K3CaMg2H9 (space group P-3m1) was studied in r2SCAN, where its E_form equals -0.39 eV per atom.

Cs2SrFeBr6 (space group C2/m) was studied in r2SCAN+U+rVV10, where its separation of the two highest valence bands in the VBM spin channel equals 0.00 eV.

Within r2SCAN, B2 MnNi is found to have an elastic modulus c11 of 189 GPa, an elastic modulus c12 of 132 GPa and an elastic modulus c44 of 125 GPa.

ZrAs2O7 (space group P2_1/c) was studied in r2SCAN, where its Pugh ratio (K/G) equals 0.64, its longitudinal speed of sound equals 3.71 km/s, its transverse speed of sound equals 2.64 km/s, its mean acoustic wave velocity equals 2.86 km/s, its Debye temperature (ΘD) equals 338 K and its minimum lattice thermal conductivity equals 0.79 W/m·K.

Am2PN4 (space group Pnma) was studied in r2SCAN, where its minimum P–N interatomic distance equals 1.62 Å and its minimum Am–N interatomic distance equals 2.22 Å.

Within r2SCAN, Pd2Zn2In (space group P4/mbm) is found to have a worst-axis resistivity scaling figure of merit ρ0 × λ of 12.6 ×10⁻¹⁶ Ω m².

FeZnGe (space group Pmmm) was studied in r2SCAN, where its unscreened plasma energy of the conduction electrons equals 2.21 eV, its minimum principal-axis bare plasma energy ħω_p,min equals 1.21 eV, its ħω of the lowest plasmon equals 15.88 eV, its solar absorptance αs (opaque) equals 48 %, its visible transmittance T_vis at a film thickness of 10 nm equals 16 % and its spectral extent of optical hyperbolicity equals 0.00 eV.

K2NiTeO6 (space group R3) was studied in r2SCAN with spin–orbit coupling, where its spin splitting ΔEVB equals 64 meV and its spin splitting of the conduction band equals 11 meV.